Calculated properties

| Compound | Space group | Method | Result |
|---|---|---|---|
| Hf-Pt-Al compound Hf6PtAl2 | P-62m, #189 | DFT-r2SCAN | mean Bader charge on hafnium atoms 0.86 e; mean Bader charge on platinum atoms -2.53 e; mean Bader charge on aluminum atoms -1.31 e |
| copper fluoride (CuF) | I4_1/amd, #141 | DFT-r2SCAN | mean Bader charge on copper atoms 0.67 e; mean Bader charge on fluorine atoms -0.67 e |
| cesium gold zirconium telluride (Cs2Au2ZrTe4) | C222, #21 | r²SCAN+rVV10 | mean Bader charge on cesium atoms 0.77 e; mean Bader charge on gold atoms -0.39 e; mean Bader charge on zirconium atoms 1.69 e; mean Bader charge on tellurium atoms -0.61 e |
| V3P6O20 | C222_1, #20 | r²SCAN+U | mean Bader charge on vanadium atoms 2.17 e; mean Bader charge on phosphorus atoms 3.89 e; mean Bader charge on oxygen atoms -1.49 e |
| Mg-Au-Zn compound MgAu3Zn2 | Cmmm, #65 | DFT-r2SCAN | mean Bader charge on magnesium atoms 1.64 e; mean Bader charge on gold atoms -0.93 e; mean Bader charge on zinc atoms 0.58 e |
| Ca-Cu-Zn-Sn compound CaCuZnSn2 | I-4m2, #119 | DFT-r2SCAN | mean Bader charge on calcium atoms 1.42 e; mean Bader charge on copper atoms -0.22 e; mean Bader charge on zinc atoms 0.03 e; mean Bader charge on tin atoms -0.61 e |
| Hg2TaF6 | Cmmm | r²SCAN+rVV10 | mean Bader charge on mercury atoms 0.48 e; mean Bader charge on tantalum atoms 3.28 e; mean Bader charge on fluorine atoms -0.71 e |
| scandium hafnium nitride (Sc3Hf2N4) | C2/m, #12 | DFT-r2SCAN | mean Bader charge on scandium atoms 1.72 e; mean Bader charge on hafnium atoms 1.36 e; mean Bader charge on nitrogen atoms -1.97 e |
| praseodymium ruthenium oxide (Pr5Ru2O12) | C2/m, #12 | DFT-r2SCAN | mean Bader charge on praseodymium atoms 2.22 e; mean Bader charge on ruthenium atoms 1.96 e; mean Bader charge on oxygen atoms -1.25 e |
| dysprosium cobalt telluride (Dy6CoTe2) | P-62m, #189 | r²SCAN+rVV10 | mean Bader charge on dysprosium atoms 0.95 e; mean Bader charge on cobalt atoms -2.30 e; mean Bader charge on tellurium atoms -1.70 e |
| PbPa2Se6 | P-31m | r²SCAN+rVV10 | mean Bader charge on lead atoms 1.08 e; mean Bader charge on protactinium atoms 2.17 e; mean Bader charge on selenium atoms -0.90 e |
| yttrium nickel antimonide (Y2NiSb4) | P-4m2, #115 | r²SCAN+rVV10 | mean Bader charge on yttrium atoms 1.68 e; mean Bader charge on nickel atoms -0.58 e; mean Bader charge on antimony atoms -0.70 e |
| CmSb5O12 | R-3m | DFT-r2SCAN | average Bader charge of Cm 2.25 e; mean Bader charge on antimony atoms 2.68 e; mean Bader charge on oxygen atoms -1.30 e |
| Ta-Fe-Co compound TaFeCo | Imma, #74 | DFT-r2SCAN | mean Bader charge on tantalum atoms 0.90 e; mean Bader charge on iron atoms -0.27 e; mean Bader charge on cobalt atoms -0.63 e |
| tantalum iron silicide (Ta4FeSi) | P4/mcc, #124 | DFT-r2SCAN | mean Bader charge on tantalum atoms 0.65 e; mean Bader charge on iron atoms -1.26 e; mean Bader charge on silicon atoms -1.33 e |
| NiGeB2O6 | R-3, #148 | r²SCAN+U | mean Bader charge on nickel atoms 1.42 e; mean Bader charge on germanium atoms 2.61 e; mean Bader charge on boron atoms 2.43 e; mean Bader charge on oxygen atoms -1.48 e |
| Sc4GeN3 | P6_3/mmc, #194 | DFT-r2SCAN | mean Bader charge on scandium atoms 1.75 e; mean Bader charge on germanium atoms -1.23 e; mean Bader charge on nitrogen atoms -1.93 e |
| cerium nickel neptunium oxide (CeNiNpO6) | P-31c, #163 | r²SCAN+U | mean Bader charge on cerium atoms 2.50 e; mean Bader charge on nickel atoms 1.35 e; mean Bader charge on neptunium atoms 2.82 e; mean Bader charge on oxygen atoms -1.11 e |
| ScHf3N2 | P-3m1 | DFT-r2SCAN | mean Bader charge on scandium atoms 1.52 e; mean Bader charge on hafnium atoms 0.82 e; mean Bader charge on nitrogen atoms -1.99 e |
| Mn-Co-Sn compound MnCoSn4 | I4/m, #87 | DFT-r2SCAN | mean Bader charge on manganese atoms 0.48 e; mean Bader charge on cobalt atoms -0.37 e; mean Bader charge on tin atoms -0.03 e |
| HgCuSBr | Pmma, #51 | r²SCAN+rVV10 | mean Bader charge on copper atoms 0.55 e; mean Bader charge on mercury atoms 0.58 e; mean Bader charge on sulfur atoms -0.56 e; mean Bader charge on bromine atoms -0.58 e |
| Sc4Rh2PtIn | R-3m | DFT-r2SCAN | mean Bader charge on scandium atoms 1.58 e; mean Bader charge on rhodium atoms -1.68 e; mean Bader charge on platinum atoms -2.02 e; mean Bader charge on indium atoms -0.93 e |
| barium indium germanide (BaIn6Ge2) | P4/mmm, #123 | DFT-r2SCAN | mean Bader charge on barium atoms 1.24 e; mean Bader charge on indium atoms 0.04 e; mean Bader charge on germanium atoms -0.76 e |
| zirconium selenide (ZrSe3) | Cmcm, #63 | r²SCAN+rVV10 | mean Bader charge on zirconium atoms 1.97 e; mean Bader charge on selenium atoms -0.66 e |
| KCuHgS2 | P2/c | r²SCAN+rVV10 | mean Bader charge on potassium atoms 0.83 e; mean Bader charge on copper atoms 0.38 e; mean Bader charge on mercury atoms 0.49 e; mean Bader charge on sulfur atoms -0.85 e |
| Fe3O2F4 | C2, #5 | r²SCAN+U | mean Bader charge on iron atoms 1.87 e; mean Bader charge on oxygen atoms -1.22 e; mean Bader charge on fluorine atoms -0.79 e |
| Mn3Sr4Ge3O15 | P6_3/m, #176 | r²SCAN+U | mean Bader charge on strontium atoms 1.65 e; mean Bader charge on manganese atoms 1.91 e; mean Bader charge on germanium atoms 2.41 e; mean Bader charge on oxygen atoms -1.31 e |
| Ba-Pt-Au compound Ba4Pt3Au | Pmm2, #25 | DFT-r2SCAN | mean Bader charge on barium atoms 1.24 e; mean Bader charge on platinum atoms -1.31 e; mean Bader charge on gold atoms -1.02 e |
| YSc5N6 | C2/m | DFT-r2SCAN | mean Bader charge on yttrium atoms 1.95 e; mean Bader charge on scandium atoms 1.88 e; mean Bader charge on nitrogen atoms -1.90 e |
| Sr4Ag3Ge | Pmm2 | DFT-r2SCAN | mean Bader charge on strontium atoms 1.30 e; mean Bader charge on silver atoms -1.22 e; mean Bader charge on germanium atoms -1.55 e |
| GaInCu2Ni2Ti2 | P-4m2, #115 | DFT-r2SCAN | mean Bader charge on titanium atoms 1.36 e; mean Bader charge on nickel atoms -0.82 e; mean Bader charge on copper atoms -0.51 e; mean Bader charge on indium atoms -0.04 e; mean Bader charge on gallium atoms -0.01 e |
| scandium hafnium nitride (ScHf4N5) | R-3m, #166 | DFT-r2SCAN | mean Bader charge on scandium atoms 1.78 e; mean Bader charge on hafnium atoms 2.06 e; mean Bader charge on nitrogen atoms -2.00 e |